{"formula": "niobium tetrachloride", "sg": "No. 12", "xc": "r2SCAN + spin-orbit coupling", "valence-band spin splitting [meV]": 0.00, "valence-band spin-splitting coefficient α [eV Å]": 0.00, "conduction-electron spin splitting [meV]": 0.00, "coefficient α of the linear-in-k spin splitting in the conduction band [eV Å]": 0.00}
{"formula": "tin(IV) sulfate", "sg": "No. 14", "xc": "r2SCAN + spin-orbit coupling", "valence-band spin splitting [meV]": 0.00, "valence-band spin-splitting coefficient α [eV Å]": 0.00, "conduction-electron spin splitting [meV]": 0.00, "coefficient α of the linear-in-k spin splitting in the conduction band [eV Å]": 0.00}
{"formula": "SnSb2Se5", "sg": "No. 1", "xc": "r2SCAN + spin-orbit coupling", "valence-band spin splitting [meV]": 55, "valence-band spin-splitting coefficient α [eV Å]": 0.28, "conduction-electron spin splitting [meV]": 96}
{"formula": "Fr2KGa9", "sg": "I-4m2", "xc": "r2SCAN + spin-orbit coupling", "valence-band spin splitting [meV]": 5, "conduction-electron spin splitting [meV]": 23}
{"formula": "RhTe2Br", "sg": "No. 12", "xc": "r2SCAN + spin-orbit coupling", "valence-band spin splitting [meV]": 0.00, "valence-band spin-splitting coefficient α [eV Å]": 0.00, "conduction-electron spin splitting [meV]": 0.00, "coefficient α of the linear-in-k spin splitting in the conduction band [eV Å]": 0.00}
{"formula": "C5H4ClNO", "sg": "No. 43", "xc": "r2SCAN + spin-orbit coupling", "valence-band spin splitting [meV]": 0.00, "conduction-electron spin splitting [meV]": 0.00}
{"formula": "AsPSe3", "sg": "No. 46", "xc": "r2SCAN + spin-orbit coupling", "valence-band spin splitting [meV]": 22, "conduction-electron spin splitting [meV]": 2}
{"formula": "beryllium telluride", "sg": "No. 166", "xc": "r2SCAN + spin-orbit coupling", "valence-band spin splitting [meV]": 0.00, "valence-band spin-splitting coefficient α [eV Å]": 0.00, "conduction-electron spin splitting [meV]": 0.00, "coefficient α of the linear-in-k spin splitting in the conduction band [eV Å]": 0.00}
{"formula": "Ca(OH)F", "sg": "Pmn21", "xc": "r2SCAN + spin-orbit coupling", "valence-band spin splitting [meV]": 0.00, "conduction-electron spin splitting [meV]": 0.00}
{"formula": "AlSiS3", "sg": "No. 162", "xc": "r2SCAN + spin-orbit coupling", "valence-band spin splitting [meV]": 0.00, "valence-band spin-splitting coefficient α [eV Å]": 0.00, "conduction-electron spin splitting [meV]": 0.00, "coefficient α of the linear-in-k spin splitting in the conduction band [eV Å]": 0.00}
{"formula": "Sr4Cu2O7", "sg": "No. 14", "xc": "r2SCAN + spin-orbit coupling", "valence-band spin splitting [meV]": 0.00, "valence-band spin-splitting coefficient α [eV Å]": 0.00, "conduction-electron spin splitting [meV]": 0.00, "coefficient α of the linear-in-k spin splitting in the conduction band [eV Å]": 0.00}
{"formula": "Rb3Ac2BiSe6", "sg": "No. 12", "xc": "r2SCAN + spin-orbit coupling", "valence-band spin splitting [meV]": 0.00, "valence-band spin-splitting coefficient α [eV Å]": 0.00, "conduction-electron spin splitting [meV]": 0.00, "coefficient α of the linear-in-k spin splitting in the conduction band [eV Å]": 0.00}